r²SCAN+rVV10 run on HfCl4 adsorbed on bare Pt(111), coverage 0.94 per nm², intact finished: total Bader charge summed over the adsorbate atoms, net of nuclear charge = 0.16 e, work function shift upon adsorption = 0.05 eV
DD-r²SCAN run on rutile germanium dioxide [P4_2/mnm, No. 136], Ti(Ge) center, lowest-energy structure taken separately for each charge (remark: the supercell may bias an open shell's anisotropy; not checked against measurements) finished: lowest eigenvalue of the elastic dipole tensor in charge state -1, with the Fermi level at the VBM (positive for lattice expansion) = 5.8 eV, middle eigenvalue of the elastic dipole tensor, charge state -1, EF at the valence band maximum (positive for lattice expansion) = 13.6 eV, largest principal value of the elastic dipole tensor in charge state -1 with the Fermi level at the VBM (positive for lattice expansion) = 15.7 eV
RPBE//rev-vdW-DF2 run on the reaction MoOCl4* + Zn* → MoOCl3* + ZnCl* on Mo(110) precovered with 14.3 Zn per nm², 1.12 nm² cell (remark: the barrier may be too low, as DFT didn't follow the whole path; DFT didn't follow the whole path) finished: activation energy relative to the separately adsorbed reactants = 0.19 eV
DD-RSH-CAM run on rhombohedral indium gallium zinc oxide [R3m, No. 160], Pt(i) center (remark: a lower state may be missing; spin-orbit coupling matters here, and is left out; less sure for a partly filled d or f shell; the host's gap may be too wide; this method missed its lab check) finished: transition level (4+/2+) above Ev = 1.79 eV, transition level (4+/2+) below Ec = 2.68 eV
r2SCAN run on amorphous In-Ga-Zn-O (In:Ga:Zn = 4:1:1), O atom (bonded to 2 In and 2 Zn; 2.85 Å from the defect) at an O vacancy holding one H (charge -1; as H on metal; the missing O was bonded to 3 In and 1 Zn; nearest metals Ga at 1.7 Å, In at 1.7 Å, In at 2.5 Å, In at 2.9 Å and Zn at 3.2 Å) (remark: such values missed their lab check; a learned potential made the glass; metals trap two of the electrons, and in HSE06 such forms are almost never as stable as charge +1) finished: ¹⁷O quadrupolar coupling constant C_Q = 1.91 MHz, electric field gradient asymmetry parameter = 0.63
r²SCAN on HSE06 geometries run on silicon, Y(i) center, charge +1, spin 1, about C3v symmetry, nucleus: Si with 4 Si at 2.34 to 2.54 Å and 1 Y at 2.82 Å, 2.82 Å from the atom with the most spin, mean of 3 alike (remark: the ground state is unsure; the isotropic part lacks core polarization) finished: isotropic ²⁹Si hyperfine parameter A_iso = 0.47 MHz, anisotropic ²⁹Si hyperfine constant b (A∥ = a + 2b) = -2.09 MHz
transition-state theory on RPBE//r²SCAN+rVV10 run on GaN(0001) under −1.5% lateral strain with an adlayer of hydrogen outside the reaction site, reaction NH2* + H* → NH3(g) (recombinative desorption) at two neighbouring top atoms (Ga-NH2 and Ga-H), three out of four top-layer atoms carry H, 1.02 nm² simulation cell (remark: r2SCAN+rVV10 missed its lab check on barriers; the products lie above the transition state; the surface rearranged as it relaxed) finished: log10 of the rate constant in s⁻¹ at 700 °C = 6.5, log10 of the rate constant in s⁻¹ at 900 °C = 7.7, log10 of the rate constant in s⁻¹ at 1100 °C = 8.6
RPBE + dilute-defect thermodynamics run on cubic nickel monoaluminide [Pm-3m, No. 221], V(Al) center (remark: not checked against measurements) finished: low-temperature effective formation energy at exact stoichiometry = 1.55 eV